First-principles data

fluorite-type LuH₂ (space group Fm3̄m), neutral vacancy on the hydrogen sublattice (V_H), 24-atom cell, Lu-rich growth conditions; vdW-DF-C09 (remark: doubtful: it includes the strain energy of another functional's geometry); energy of formation 0.33 eV
BP, (10-10) film, about 8 Å thick, with In for the outermost B; GGA-PBEsol; WF 4.27 eV
orthorhombic YNiSi₃(100) (space group Cmmm), slab thickness = 3.9 Å; GGA-PBE; WF 4.34 eV
monoclinic AlInGaPSb₂ (space group P2₁), lead dopant on a gallium site (Pb_Ga), substitution level 1/4; AM05+U; computed energy separation between the highest filled and lowest empty states 0.000 eV
1T-HfS₂, chlorine dopant on a sulfur site (Cl_S), 5.56% Cl doping; r²SCAN+D3(BJ)-ATM; computed widest band gap in the vicinity of the Fermi level 1.542 eV; computed energy separation between the highest filled and lowest empty states 0.000 eV [lab value: HfS2 (P-3m1): band gap = 1.96 eV (n-type)]
Ge-I; PET-OMat-S (machine-learned potential); max. Γ phonon freq. (computed cell) 277.2 cm^-1
spinel ZnIn₂O₄ (space group Fd3̄m); GGA-PBEsol; compression modulus 149 GPa
orthorhombic YPb₂TaO₆(010) (space group Amm2), slab thickness = 9.3 Å; r²SCAN; computed band-gap energy 2.86 eV
cubic MnS (space group Fm3̄m), iron dopant on a manganese site (Fe_Mn), substitution level 1/16; GGA-PBEsol (remark: not the ground state); a 4.942 Å; mean distance between the dopant and its 6 nearest neighbours 2.446 Å; relative variation of the volume per atom -0.429 %
Ag2CuSn (space group Pmm2), Au substituting for Ag (site 1 of 3), 25% Au; GGA-PBE; a 4.739 Å; b-axis length 5.943 Å; cell parameter along the c axis 5.094 Å; mean distance between the dopant and its 12 nearest neighbours 2.946 Å; relative variation of the volume per atom 0.090 %
Hf3ZrSe6Te2 (space group Pm), neutral Se vacancy (site 5 of 6), 24-atom cell; PBE+D3(BJ); mean outward relaxation of the nearest neighbours around the defect 0.066 Å; largest host-atom relaxation distance 0.080 Å
trigonal ZrSnTe₄ (space group P3̄m1); r²SCAN+D3(BJ); a 4.052 Å; cell parameter along the c axis 13.46 Å